Computed values

Formula & Symmetry & Case & Functional & Remark & Result \\
\hline
Ru (elemental ruthenium) & P6$_{3}$/mmc, #194 & substitutional Ti-S pair (both on Ru sites), 96 atoms in the defect-free supercell & RPBE on rescaled r²SCAN geometries & the same calculation in r2SCAN missed its lab check on indium's pairs in Cu and Ag & E$_{bind}$ for the most energetically favourable geometry found (positive if bound) 0.313 eV \\
aqueous cleavage of the B-O bond of [B(OH)F2-OSiH3]⁻ (a cluster model of borosilicate glass) by HF with H3O⁺ & - & 3 extra explicit water molecules, etchant 1 M with components pre-complexed, dissociative route & r²SCAN-D4/SMD//B3LYP-D4 & this method missed its lab check & Gibbs free energy of the reactant complex relative to the separated reactants at 25 °C -13.9 kJ/mol; relative Gibbs energy of the post-reaction complex (25 °C, separated reactants as zero) -25.6 kJ/mol \\
Si_Mo with an adjacent S vacancy in freestanding single-layer 2H-MoS$_{2}$ & - & - & r²SCAN+rVV10 + SOC & such values missed their lab check & E(1-/2-) - E$_{VBM}$ 2.31 eV; E$_{CBM}$ - E(1-/2-) -0.58 eV; Fermi-level position of the -1/-2 charge-state transition, with the vacuum level as zero -3.81 eV \\
zinc-blende CdTe & F-43m & vacancy of Cd, net spin 0 μB at charge 0 and 1 μB at charge -1 & DFT (r2SCAN) & the spin is unsure; one charge is never the lowest (negative U); from an extrapolated curve; such values missed their lab check & E(q = 0, R$_{eq}$ of q = -1) − E(q = 0, R$_{eq}$ of q = 0) 0.87 eV \\
amorphous InGaZnO_x (In/Ga/Zn molar ratio 4/1/1) & - & O atom (bonded to 2 In and 1 Ga; 3.21 Å from the defect) at an O vacancy (charge 0; the missing O was bonded to 4 In; nearest metals In at 2.0 Å, In at 2.1 Å, In at 2.5 Å, In at 2.7 Å and Ga at 3.4 Å) & LAK on r²SCAN geometries & such values missed their lab check; a learned potential made the glass & ¹⁷O quadrupolar coupling constant C_Q 4.73 MHz \\
amorphous Al2O3 on amorphous InGa3Zn2O8 & - & Ga atom (bonded to 5 O at 1.86 to 2.04 Å; 2.8 Å from the defect's centre; 1.0 Å into the amorphous InGa3Zn2O8 from the interface) at interstitial O (charge 0; 0.9 Å into the amorphous InGa3Zn2O8 from the interface) in a stack & HSE06 ΔSCF & atoms' shifts narrowly missed their lab check; one small model of the interface & Ga 2p chemical shift from the average binding energy in the bulk-like region of the amorphous InGa$_{3}$Zn$_{2}$O$_{8}$ in the absence of the defect 0.36 eV \\
Si vacancy on the Si-terminated C40-NbSi$_{2}$(10$\bar{1}$1) surface & - & lowest-energy surface reconstruction found within the (1×1) cell & RPBE + transition-state theory with r²SCAN vibrations & the same calculation in r2SCAN missed its lab check on pure metals' adatoms; its lowest form is 2 × Si vacancy plus Si adatom; a lower path may exist; this form of the face wouldn't be stable in equilibrium & log10 of the defect diffusion coefficient in cm²/s at 300 °C perpendicular to [010] -9.6; log10 [δ_sD_s (cm³/s)] across [010], 100 °C, stoichiometric compound -27.8; log10 [δ_sD_s (cm³/s)] across [010], 300 °C, stoichiometric compound -21.2; log10 [δ_sD_s (cm³/s)] across [010], 400 °C, stoichiometric compound -19.4 \\
gaseous TiHF3 & - & name: trifluorohydridotitanium & binary-encounter-Bethe (BEB) theory on G0W0 levels//ωB97X-D3(BJ) & not checked against measurements & maximum of the total ionization cross section σ$_{ion}$(E) for electron collisions 7.09 Å²; electron kinetic energy at the ionisation cross-section peak (E$_{peak}$) 110 eV \\
zinc and hafnium co-doped Al$_{0.75}$Sc$_{0.25}$N, rocksalt phase, at 2.08% and 2.08% of the cation sites, respectively & - & fully relaxed Al$_{34}$Sc$_{12}$HfZnN$_{48}$ supercell, one special quasi-random structure & r²SCAN+rVV10 & not checked against measurements & a lattice parameter 4.190 angstrom \\
tetragonal strontium titanium trioxide & - & vanadium on the Ti site, charge 0, spin 1/2, about C1 symmetry, nucleus: O with 1 V at 1.93 Å, 1 Ti at 1.96 Å and 2 Sr at 2.67 to 2.73 Å, 1.93 Å from the atom with the most spin & hybrid DFT (HSE06) & some of the distortion may be the host's own & smallest-magnitude principal value of the ¹⁷O hyperfine tensor 6.35 MHz; ¹⁷O HFC principal value A$_{ii}$ (second largest in magnitude) -8.27 MHz; ¹⁷O HFC principal value A$_{ii}$ (greatest in magnitude) 8.45 MHz; core-polarisation term of the isotropic ¹⁷O HFCC 1.98 MHz \\
BAs (F-43m) with C on 6.25% of the As sites (2.3×10²¹ cm⁻³) & - & periodic array of neutral dopants, at the undoped r2SCAN lattice, site symmetry -43m & DFT (r2SCAN) & not checked against measurements & average C nearest-neighbor distance 1.729 angstrom; C off-center displacement 0.00 angstrom; mean nearest-neighbour distance at the substitution site in the pristine host 2.072 angstrom \\
dimerized Si(100)-(2×1) slab with one Si–OH and one Si–H bond per dimer (all Si–OH on the same side of the row) & - & band of the O-H stretch of OH bonded to Si (one mode per cell) at the reacting site after the step O-H* + O-MoO2Cl* → (O)2MoO2* + HCl (earlier: MoO2Cl2 binds at O-H and loses Cl as HCl), A$_{cell}$ = 1.2 nm² & rev-vdW-DF2 & the product may have lower forms & average length of the stretching bonds 0.973 angstrom \\
gas-phase dissociative ionization e⁻ + CrCp(CO)2(NO) → Cr(CO)2(NO) + Cp⁺ + 2 e⁻ & - & - & ωB97M-V//ωB97X-D3(BJ) & not checked against measurements; the double hybrid and the other functionals disagree; spin-contaminated & thermodynamic threshold energy at 0 K 12.39 eV \\
amorphous phase of Ga$_{2}$O$_{3}$ & - & one Kr atom, lowest-energy interstitial site of one cell, centre 2.22 Å from the nearest pristine host atom, shortest contact with the host Kr···O 2.75 Å & r²SCAN on r²SCAN+rVV10 geometries & not checked against measurements; a learned potential made the glass & insertion energy (from the gas phase, negative when bound) 1.90 eV \\
subsurface interstitial F under the Si/Ti-terminated C54-TiSi2(131) surface & - & axes a < b < c, the most weakly bound atom of an adsorbed layer of 9.5 F atoms/nm² (7 per cell), with the others left on the surface, most stable site up to 2.15 Å deep & r²SCAN+rVV10 on rescaled rev-vdW-DF2 geometries & the same calculation in rev-vdW-DF2 missed its lab check on pure metals; metastable, as a structure with a displaced host atom lies over 1 eV lower; reference state: metastable, as a structure with a displaced host atom lies lower & E − E(F on surface) 3.29 eV \\
interfacial Ru in the Cu(111)/TaN(111) coincidence cell (rocksalt TaN terminated by Ta) & - & preferred site, area per solute 0.72 nm², surface cell ratio 13:9, relative rotation 13.9°, residual TaN strain -2.3% / -2.3% & DFT (r2SCAN) & an idealized interface, with no sites tried inside the TaN; the partner has distorted & shortest Ru-Ta distance from the solute 2.45 angstrom; shortest Ru-Cu distance from the solute 2.52 angstrom; Q$_{Bader}$(Ru solute) -0.66 e; atomic volume of the Ru solute (Voronoi) 13.1 Å^3 \\
HfSiO$_{4}$ (hafnium(IV) silicate) & I4$_{1}$/amd, #141 & (F$_{\mathrm{O}}$–V$_{\mathrm{Hf}}$) defect complex, charge 0, spin 1/2, about C1 symmetry, nucleus: O with 1 Si at 1.69 Å and 1 Hf at 2.39 Å, with the most spin & r²SCAN on HSE06 geometries & this charge is never the stable one & eQV_zz/h at the ¹⁷O nucleus -13.5 MHz; net spin within the atom's Voronoi cell 0.821 electrons \\
initially bare Ir(100), after adsorbing 20.4 F per nm² & - & 1.18 nm² cell & r²SCAN+rVV10 & a rebuilt layer, which a real surface needn't reach; from a provisional projection & baseline mean ICOHP per surviving Ir–Ir back bond, prior to modification, surface Ir that goes on to bond 2 added F -1.61 eV; final-state average ICOHP of the unbroken back bonds to Ir of surface Ir atoms having 2 added F neighbours -1.50 eV \\
an O vacancy near the interface of nitrided SiO2 on Si(001) & - & 2.7 Å into the amorphous SiO2 from interface 1, at a site bonded to 2 Si & hybrid DFT (HSE06) & one site in one model & net magnetic moment (spin only) in charge state +2 0.00 μ_B; smallest Si-Si interatomic distance across the vacant site (charge state +2) 3.73 angstrom \\
amorphous Al$_{2}$O$_{3}$ film on bixbyite-phase In$_{2}$O$_{3}$(001) & - & O atom (bonded to 4 Al at 1.86 to 1.95 Å; 5.0 Å from the defect's centre; 5.2 Å into the amorphous Al2O3 from the interface) at an O vacancy (charge +2; 1.9 Å into the amorphous Al2O3 from the interface) in a stack & HSE06 ΔSCF & atoms' shifts narrowly missed their lab check; one small model of the interface; includes a wider rearrangement of the stack & O 1s chemical shift relative to the same atom in the absence of the defect 1.52 eV \\
W-for-Al substitution at the coincidence-type interphase boundary between (111)-oriented Al$_{3}$Sc and (0001)-oriented Ti & - & Γ = 1/0.87 atoms/nm², 1:4 interface supercell, twisted by 0°, Ti lattice strained -1.6% and -1.6% & DFT (r2SCAN) & not checked against measurements; an idealized interface, with no sites tried inside the Ti; the conductor would break within itself first & FS segregation energy from bulk Al$_{3}$Sc substitution to the Ti fracture surface (negative = bound) 2.54 eV \\
hydroxylated monoclinic ZrO$_{2}$ (001) slab, 7.5 bridging OH per nm², 5.6 OH per nm² replaced by F & - & A = 1.07 nm² per surface cell & r²SCAN+rVV10 & - & shift of the vacuum level from the unmodified surface, relative to the potential deep in the slab 0.85 eV \\
clean (110) surface of molybdenum & - & surface Mo atom (bonded to 10 Mo, and to S of the adsorbate; level with the adsorbate-free surface's top heavy atom; one of 4 alike) beside adsorbed atomic S, surface coverage 0.89 nm⁻² & r²SCAN+rVV10 & - & minimum Mo–Mo bond length 2.65 angstrom; max. Mo-Mo bond distance 3.34 angstrom; surface–adsorbate Mo–S bond length 2.39 angstrom \\
gallium substituting for hafnium near the interface of amorphous HfO$_{2}$ on amorphous In$_{3}$GaZn$_{2}$O$_{8}$ & - & distance to interface 2 = 5.8 Å, in a-HfO$_{2}$, O coordination number 6 & TASK & one site in one model; shallow levels aren't counted & stable charge state at the a-In$_{3}$GaZn$_{2}$O$_{8}$ VBM 1 e; stable charge state at the CBM of amorphous In$_{3}$GaZn$_{2}$O$_{8}$ -1 e \\
an extra Zn atom in amorphous GeO2 & - & Fermi level at mid-gap & PBEsol on r²SCAN geometries & not checked against measurements; a learned potential made the glass & energetically favored charge state 2 e \\
N vacancy close to the Si$_{3}$N$_{4}$/Al$_{0.25}$Ga$_{0.75}$N interface for the two polar orientations of Al$_{0.25}$Ga$_{0.75}$N & - & interface 1, metal-polar (0001) surface of Al$_{0.25}$Ga$_{0.75}$N adjoining Si$_{3}$N$_{4}$: site 1.4 Å within Al$_{0.25}$Ga$_{0.75}$N, bonded to 4 Ga & DFT (r2SCAN) & one site in one model; the same calculation in HSE06 missed its lab check & Fermi level position above the Al$_{0.25}$Ga$_{0.75}$N VBM where the stable charge state changes between +3 and +1 0.09 eV; Fermi level position above the Al$_{0.25}$Ga$_{0.75}$N VBM where the stable charge state changes between +1 and 0 2.60 eV; Fermi level position above the Al$_{0.25}$Ga$_{0.75}$N VBM where the stable charge state changes between 0 and -1 2.90 eV \\
ZnInGaO$_{4}$ (IGZO) & R3m, #160 & Sn$_{\mathrm{In}}$ defect, ordered host, defect in charge state +1 & PBEsol (partly with r²SCAN force constants) + T-matrix & not checked against measurements; the defect's scattering is probably a little low; a charged defect's resonance can depend on the cell's size; the real, disordered material conducts heat much less well & lowest phonon resonance frequency (sharp or broad resonance) in the scattering phase shifts 3.0 THz \\
amorphous ternary oxide containing gallium and zinc in a mole ratio of 2 to 1 & - & O atom (bonded to 2 Ga and 1 Zn; 3.10 Å from the defect) (the lower in coupling of 2 such) at interstitial H (charge +1; as a hydroxyl; nearest metals Zn at 2.4 Å, Ga at 2.4 Å, Ga at 2.6 Å, Zn at 2.6 Å and Ga at 2.8 Å) & DFT (r2SCAN) & such values missed their lab check; a learned potential made the glass; includes a lasting rearrangement of the glass & ¹⁷O quadrupolar coupling constant C_Q -5.72 MHz; electric field gradient asymmetry parameter 0.81 \\
gaseous SiFCl3 & - & name: trichlorofluorosilane & G0W0@ωB97X-D3(BJ)//ωB97X-D3(BJ) & not checked against measurements & IE of occupied level 9, numbered from the top with degenerate levels merged 26.1 eV; IE of occupied level 10, numbered from the top with degenerate levels merged 27.0 eV; IE of occupied level 11, numbered from the top with degenerate levels merged 38.3 eV \\
otherwise bare AlN(10$\bar{1}$0) & - & reaction Ga(C2H5)3(g) + NH2* → NH(Ga(C2H5)2)* + C2H6(g) (exchange with a surface group; the two bonds swap partners) at a surface Al atom, co-adsorbed H on an adjacent N, slab supercell with 1.23 nm² surface area per side & r²SCAN+rVV10 & crowded by its periodic images & net Bader charge of the reacting N atom at the saddle point -1.64 e; net Bader charge of the reacting H atom at the saddle point 0.35 e; net Bader charge of the reacting Ga atom at the saddle point 1.43 e; net Bader charge of the reacting C atom at the saddle point -0.36 e \\
amorphous Ta$_{2}$O$_{5}$ surface with an OH density of 4.7 nm⁻² & - & reaction O-H* + O-AlMe2* → (O)2AlMe* + CH4 (later ligand exchange; following O-H* + AlMe3 → O-AlMe2* + CH4; the grafted Al is bonded to one O and one OH of the surface), lateral cell area of 1.27 nm² & transition-state theory on r²SCAN+rVV10 & this method missed its lab check on barriers; one patch of a glass that a learned potential made & log₁₀ of the first-order rate constant for barrier crossing at 100 °C, in s⁻¹ 0.4; log₁₀ of the first-order rate constant for barrier crossing at 200 °C, in s⁻¹ 2.9; log₁₀ of the first-order rate constant for barrier crossing at 300 °C, in s⁻¹ 4.5; log₁₀ of the first-order rate constant for barrier crossing at 400 °C, in s⁻¹ 5.7 \\
fluorinated (10$\bar{1}$0)-oriented wurtzite ZnO, fluorine areal density 11.9×10¹⁴ cm⁻² & - & ligand transfer F* + ZrCl4 → Cl* + ZrFCl3, which hands Cl to a top Zn atom (originally bonded to 4 F and 1 O), A = 1.34 nm² per surface cell & r²SCAN+rVV10 & the surface is metastable, as it has a lower form & chlorine-zinc distance in the transition-state geometry, for the bond that forms 4.34 angstrom; zirconium-fluorine distance in the transition-state geometry, for the bond that forms 1.98 angstrom; r(Zr-Cl) at the TS, bond broken 3.94 angstrom; F–Zn distance at the saddle point, shorter of two bonds broken by the reaction 2.20 angstrom; F-Zn distance at the transition state, a bond that the reaction breaks, longer of two 3.44 angstrom; lower bound on the barrier's imaginary frequency along the reaction coordinate at the transition state 40 1/cm \\